DFT results

When rutile TiO2 with 1 Mg for Ti and 1 O vacancy in 8 formula units (lowest arrangement found, (001) film at +2% biaxial strain, space group Cm, the ideal rutile cell's axes a ≤ b) is calculated with PBEsol on r²SCAN+rVV10 geometries (remark: not checked against measurements), the mean Mg Born charge Z* parallel to a is 2.34 e, the ⟨Z*<sub>bb</sub>⟩ of Mg is 2.34 e, the ⟨Z*<sub>cc</sub>⟩ of Mg is 2.40 e, the mean Ti Born charge Z* parallel to a is 5.27 e, the ⟨Z*<sub>bb</sub>⟩ of Ti is 5.27 e and the ⟨Z*<sub>cc</sub>⟩ of Ti is 6.38 e.